CsVSe$_{2}$ (space group C2/c, No. 15), ferromagnetic order / mBEEF / magnetization M 0.5 μ_B/atom